crystal	symmetry	case	theory	remark	result	expt.
TiNbCAs	P6_3mc	neutral native As interstitial (As_i), relative to the pure elements, supercell of 32 atoms	MS2	doubtful: it includes the strain energy of another functional's geometry	formation enthalpy 5.28 eV	-
V5Mn6Ge (010) surface	Cmmm	6.0 Å thin film	BEEF-vdW	doubtful: the result may owe much to the strain of another method's geometry	maximum site-projected spin moment 2.954 μB	-
Ba2Mn3As2O2 (100) surface	I4/mmm	7.8 Å thin film	HSE06 hybrid DFT	not the ground state; doubtful: it includes the strain energy of another functional's geometry	specific surface energy 0.72 J m-2	-
wakefieldite (yttrium orthovanadate)	-	-	DSH	-	calculated widest DOS gap near the Fermi level E_F 6.068 eV; calculated occupied-unoccupied gap 6.068 eV	band gap = 3.8 eV
V8CrW3	C2/m	-	DFT (PBEsol)	-	Cr–neighbour distance averaged over the 14 closest atoms 2.780 Å; W–neighbour distance averaged over the 14 closest atoms 2.788 Å	-
Sr4Fe4O11	Cmmm	F-for-O substitution (FO) (site 1 of 3), 1 out of 22	r2SCAN meta-GGA	not the ground state	density of states N(E) averaged over approximately E_F ± 0.4 eV 0.165 states/eV per atom; electron spin polarization in an energy window around E_F -49.05 %; total spin magnetic moment of the cell 34.08 μB; maximum site-projected spin moment 3.782 μB	-
Mg2ScZn	P4mm	-	MS-PBEl	-	density of states N(E) averaged over approximately E_F ± 0.4 eV 0.648 states/eV per atom	-
CaCu2Pd2Zn2	Imm2	-	PET-OMAD-S (machine-learned potential)	-	polycrystalline shear wave velocity 2.143 km/s; Debye temperature from elastic constants 289.9 K	-
YRh2GaSi	P4/nmm	-	HSE06 hybrid DFT	-	calculated bandgap energy 0.00 eV	-
MgCu9In2	C2/m	neutral In-on-Cu antisite defect (InCu) (site 3 of 3), cell size N_atoms = 36	WC	-	density of states N(E) averaged over approximately E_F ± 0.4 eV 0.358 states/eV per atom	-
Cd4ZnSSe4	Imm2	-	r2SCAN meta-GGA	-	ρ 5.329 g/cm3; mean NN distance 2.571 Å; Se–neighbour distance averaged over the 4 closest atoms 2.606 Å	-
RbAuSeS2 (010) surface	C2/c	12.4 Å thin film	r2SCAN meta-GGA	-	valence band maximum below the vacuum level 4.65 eV	-
RbAgH2Br4	I222	S-for-Br substitution (SBr), 1 out of 16	r2SCAN+D4	-	calculated widest DOS gap near the Fermi level E_F 2.683 eV; calculated occupied-unoccupied gap 0.363 eV	-
LuAg4 (101) surface	I4/m	10.5 Å thin film	r2SCAN+SOC	doubtful	density of states N(E) averaged over approximately E_F ± 0.2 eV 0.452 states/eV per atom	-
Ti4Nb3Pd	Pmmm	neutral Pd vacancy (VPd), relative to the pure elements, supercell of 32 atoms	r2SCAN+D3(BJ)	doubtful: it includes the strain energy of another functional's geometry	formation enthalpy 3.47 eV	-
BeCu2Br4	I-42m	-	r2SCAN+SOC	doubtful: it includes the strain energy of another functional's geometry	formation enthalpy -0.78 eV atom⁻¹	-
SrZnOTe	P6_3mc	-	HSE06 hybrid DFT	-	formation enthalpy -1.74 eV atom⁻¹	-
MgZnAl	P31m	neutral Zn vacancy (next to 6 Al and 3 Mg), 27-atom cell, from the pure elements	r2SCAN meta-GGA	-	formation enthalpy 1.01 eV	-
Ti6GaC (11-20) surface	R-3	3.9 Å thin film	HISS	-	work function φ 3.41 eV	-
La2AsSe (110) surface	P4/mmm	9.1 Å thin film	HISS	doubtful	density of states N(E) averaged over approximately E_F ± 0.2 eV 0.259 states/eV per atom	-
Pt5GaP	P4/mmm	neutral Ga-on-Pt antisite defect (GaPt) (11-fold site), cell size N_atoms = 28	r2SCAN meta-GGA	-	density of states N(E) averaged over approximately E_F ± 0.4 eV 0.314 states/eV per atom	-
Y4ZnAl3 (110) surface	P4/mmm	7.5 Å thin film	r2SCAN meta-GGA	doubtful	density of states N(E) averaged over approximately E_F ± 0.2 eV 0.877 states/eV per atom	-
Y4C2Te	P2_1/m	neutral C vacancy (VC), cell size N_atoms = 28	r2SCAN meta-GGA	-	density of states N(E) averaged over approximately E_F ± 0.4 eV 0.551 states/eV per atom	-
Ag2AsSe3	Imm2	-	MS0	-	density of states N(E) averaged over approximately E_F ± 0.2 eV 0.423 states/eV per atom	-